Simulation summary

When CoNi3 (#139) is calculated with r2SCAN+SOC, the density of states within about 0.2 eV of the Fermi level is 1.155 states/eV per atom, the largest spin moment on one atom is 1.929 μB and the largest orbital moment on one atom, in size is 0.083 μB. Experiment gives CoNi3 (Fm-3m) an ordered moment of 1.9 μB (for Co, neutron diffraction).

When In4N3P (#156) is calculated with GGA-PBEsol, the density of states within about 0.2 eV of the Fermi level is 0.108 states/eV per atom.

When γ-TiCu (#129) is calculated with GAM, the density of states within about 0.2 eV of the Fermi level is 0.637 states/eV per atom and the mean Fermi velocity is 3.631 10⁵ m/s.

We ran AM05 on LaYCo (#71) (at 8 gigapascals) (remark: doubtful: the average over energy may be far from the value at the Fermi level itself, and can even change the other way) and found that its density of states within about 0.2 eV of the Fermi level is 0.908 states/eV per atom.

We ran MS-B86bl on MoNi (P4/nmm) (on the lattice of TaNi) and found that its density of states within about 0.2 eV of the Fermi level is 1.379 states/eV per atom and its mean Fermi velocity is 2.101 10⁵ m/s.

When Ta6Ge2P (#189) is calculated with GGA-PBEsol, the density of states within about 0.2 eV of the Fermi level is 0.833 states/eV per atom, the shear modulus (Hill average) is 89.89 GPa, the Young's modulus (Hill average) is 237.5 GPa, the elastic constant C11 is 325.4 GPa, the elastic constant C12 is 174.0 GPa and the elastic constant C13 is 170.2 GPa.

We ran LDA on CsRb3K2As2 (#156) (uniaxially strained by -1% along [0001]) and found that its density of states within about 0.2 eV of the Fermi level is 0.617 states/eV per atom.

We ran HSE on Y4Au3Li (#123) (ε_biax = +2.4% in the (001) plane, all other strains zero) and found that its density of states within about 0.2 eV of the Fermi level is 0.495 states/eV per atom, its energy relative to the unstrained cell is 13.55 meV/atom and its mean in-plane stress, positive in tension is 3.439 GPa.

When Mg4RhPd2Au (#166) (+2% [0001] uniaxial strain, lateral dimensions fixed) is calculated with r2SCAN+SOC, the density of states within about 0.2 eV of the Fermi level is 0.405 states/eV per atom, the energy relative to the unstrained cell is 3.601 meV/atom and the uniaxial stress, positive in tension is 3.575 GPa.

When MgSe2 (#166) is calculated with AM05, the density of states within about 0.2 eV of the Fermi level is 0.116 states/eV per atom.

When La2InSn3Al4 (#38) is calculated with LDA (remark: doubtful), the density of states within about 0.2 eV of the Fermi level is 0.524 states/eV per atom.

When Zr2NbRh (P4/mmm) is calculated with SCAN, the density of states within about 0.2 eV of the Fermi level is 0.976 states/eV per atom and the mean Fermi velocity is 3.623 10⁵ m/s.

When CmNi2 (#227) is calculated with LDA (VWN), the density of states within about 0.2 eV of the Fermi level is 0.475 states/eV per atom and the largest spin moment on one atom is 6.435 μB.

We ran GGA-PBEsol on TaNbW2 (Fm-3m) and found that its density of states within about 0.2 eV of the Fermi level is 0.680 states/eV per atom, its mean Fermi velocity is 7.087 10⁵ m/s, its shear modulus (Hill average) is 87.31 GPa, its Young's modulus (Hill average) is 235.5 GPa, its elastic constant C11 is 404.5 GPa and its elastic constant C12 is 186.2 GPa.

We ran LDA on MnCo2Sn3 (Cmmm) (+2% biaxial strain in the (100) plane) and found that its density of states within about 0.2 eV of the Fermi level is 0.751 states/eV per atom, its spin polarisation near the Fermi level is -19.48 % and its largest spin moment on one atom is 2.585 μB.

We ran HISS on Nb3CoMo4 (P4/mmm) and found that its density of states within about 0.2 eV of the Fermi level is 0.432 states/eV per atom, its spin polarisation near the Fermi level is 7.08 % and its largest spin moment on one atom is 2.085 μB.